DFT results

Crystal; Symmetry; Case; Functional; Result; experiment
zinc-blende GaP; F-43m, cubic; (110) surface plane, 5.8 Å thick layer; MS2; calculated smallest direct gap 0.946 eV; bulk GaP (F-43m): smallest direct gap 2.9 eV (300 K)
α-MoSi2; -; -; DFT (PBE); density of states within about 0.2 eV of the Fermi level 0.086 states/eV per atom; -